First-principles data

DFT (r2SCAN) predicts that a neutral Co monovacancy (next to 4 Co, 4 Rh and 4 W) in TiWRh3Co3 (P-4m2) (32-atom host supercell) has an avg. 1NN radial relaxation around the defect (+ outward, − inward) of -0.018 Å and a maximum displacement of a host atom from its unrelaxed position of 0.046 Å.
OFR2 gives a neutral K monovacancy in K2AuBr4 (P4/mmm) (28-atom host supercell) a near-Fermi-level density of states (DOS, window half-width ≈ 0.4 eV) of 0.323 states/eV per atom.
DFT-PBEsol gives a neutral Mg monovacancy in MgY2AlN (P4/mmm) (30-atom host supercell) a near-Fermi-level density of states (DOS, window half-width ≈ 0.4 eV) of 0.450 states/eV per atom.
MGGAC predicts that the (010) surface plane of ordered AgCl0.5Br0.5 (Fmm2) (17.7 Å thick film) has an ionization potential (IP) of 6.5 eV.
MACE-MPA-0+D3(BJ) (machine-learned potential) gives a neutral Cl interstitial in LaSeCl (Pnma) (24-atom cell, from the pure elements) a defect formation enthalpy ΔHf of 0.8 eV.
hybrid DFT (HSE06) gives the (100) surface of FeGe2 (I4/mcm) (5.8 Å film) a magnetic moment of 0.8 μB/atom.
hybrid DFT (HSE06) gives Mg-site Ca in Mg2Ga (P63/mmc) (sublattice concentration 1/36) (remark: doubtful: it includes the strain energy of another functional's geometry) a ΔE_sub of -0.8 eV.
r2SCAN+D3(BJ) gives Ta2WMoSe8 (P3m1) a near-Fermi-level density of states (DOS, window half-width ≈ 0.4 eV) of 0.339 states/eV per atom.